| Crystal | Symmetry | System | Functional | Remark | Result |
|---|---|---|---|---|---|
| tetragonal Pt-Pd-Li-Cu compound Pt4Pd6LiCu | No. 139 | - | SevenNet-0 (machine-learned potential) | - | average volume per atom 14.8 A^3/atom |
| triclinic In2SSnTe4 | No. 1 | - | DFT (PBEsol) | - | formation enthalpy -0.18 eV/atom |
| tetragonal Sc4Nb4Sn3Ge (scandium niobium tin germanide) | No. 107 | - | AM05 | doubtful: it includes the strain energy of another functional's geometry | alloy formation enthalpy from the P4/nmm parent compounds ScNbGe and ScNbSn 13.91 meV per atom |
| BaCaGe2O6 | Fm-3m | - | HSE12 | - | calculated Eg 2.48 eV |
| trigonal C6Si3Ta2Ti | No. 156 | - | HISS | - | C33 405.9 GPa; C44 62.31 GPa; Poisson's ratio (Voigt–Reuss–Hill average) 0.305; polycrystalline longitudinal sound velocity 7.342 km/s; transverse sound velocity vt of the polycrystalline aggregate 3.890 km/s; θD from the mean sound velocity 567.4 K |
| ScTaP2 | P4/mmm | - | HSE06 hybrid DFT | - | average DOS within approximately ±0.2 eV of the Fermi level 0.405 states/eV per atom; avg. Fermi velocity vF 8.218 10⁵ m/s; arithmetic mean of the Voigt and Reuss shear moduli 84.06 GPa; E_Hill 212.9 GPa; C11 250.7 GPa; C12 146.7 GPa |
| tetragonal CaAu2InS4 (calcium gold indium sulfide) | No. 121 | - | PET-MAD-S 1.6 (machine-learned potential) | - | formation enthalpy -0.80 eV/atom |
| monoclinic barium monoaluminate | No. 5 | ε = -3.6% along [001], all other strain components zero | DFT (PBEsol) | - | mean distance to the closest neighbouring atom 1.875 Å; distance from barium to the furthest atom in its first coordination sphere 3.571 Å |
| monoclinic bismuth selenide bromide | No. 11 | at the lattice parameters of BiTeBr | PET-MAD-S 1.6+D3(BJ) (machine-learned potential) | - | frequency of the lowest Γ-point optical mode (negative values denote imaginary frequencies) 30.73 1/cm |
| tetragonal La2NiInC (lanthanum nickel indium carbide) | No. 123 | - | DFT (PBEsol) | - | formation enthalpy -0.27 eV/atom |
| rhombohedral InSc2AlSb4 (indium scandium aluminum antimonide) | No. 160 | - | SevenNet-0 (machine-learned potential) | - | arithmetic mean of the Voigt and Reuss shear moduli 8.81 GPa; E_Hill 24.76 GPa; C11 52.73 GPa; C12 34.46 GPa; C13 37.76 GPa; C33 70.65 GPa |
| rhombohedral CMoNTi | No. 160 | under 7.5 GPa | DFT (PBEsol) | - | average DOS within approximately ±0.2 eV of the Fermi level 0.382 states/eV per atom; avg. Fermi velocity vF 5.445 10⁵ m/s |
| tetragonal La-Hf-Rh compound LaHfRh2 | No. 123 | - | PET-OMat-S (machine-learned potential) | - | arithmetic mean of the Voigt and Reuss shear moduli 29.56 GPa; E_Hill 81.85 GPa; C11 171.5 GPa; C12 93.47 GPa; C13 83.09 GPa; C33 200.5 GPa |
| MgInCu | P4/nmm | - | SCAN+rVV10 | doubtful: it includes the strain energy of another functional's geometry | formation enthalpy -0.09 eV/atom |
| MgZn5S2Te4 | P3m1 | - | r2SCAN meta-GGA | - | CBM effective mass 0.18 mₑ |
| orthorhombic CGe2Si2Zr | No. 44 | (100) biaxial strain, ε = -3% | AM05 | - | average DOS within approximately ±0.2 eV of the Fermi level 0.352 states/eV per atom |